PBEsol+DMFT gives CsFeF₄ in Pbcm (remark: not the ground state) a largest long-lived d-shell local moment in the paramagnetic state of 4.802 Bohr magnetons and a max. instantaneous d moment of 4.820 Bohr magnetons.

HSE06 predicts that Pb₂SeO₄F₂ in C2/c has a minimum distance between any two atoms of 1.633 Å.

r²SCAN gives LuCuCoP₂(100) surface in I4̄m2 (7.5 Å thick film) a work function Φ of 3.95 eV.

HSE06 predicts that Nb on the Ta site in TiTaCo₂Al₄ in Pmm2 (sublattice concentration 1/4) has a mean density of states in a window of roughly ±0.4 eV centred on EF of 0.267 states/eV per atom.

PBEsol gives a neutral vanadium-on-Ta antisite in TaVRh₆ in P4/mmm (32 atoms per supercell) a mean density of states in a window of roughly ±0.4 eV centred on EF of 0.673 states/eV per atom.

PBEsol gives Sn₅Se₄(010) surface in P2₁/c (8.5 Å thick film) a theoretical E_gap of 0.00 eV.

PBEsol gives a neutral Sb vacancy defect (site 3 of 3) in Ga₂Al₅As₄Sb₃ in R3m (42-atom supercell, referenced to the pure elements) (remark: doubtful: it relaxed to a cell whose proportions differ from the given one's by over 8%) an energy of formation of 2.57 eV.

PBEsol gives Co on the Ir site in Ti₆IrPd in Pm3̄ (sublattice concentration 1/4) a mean density of states in a window of roughly ±0.4 eV centred on EF of 1.357 states/eV per atom.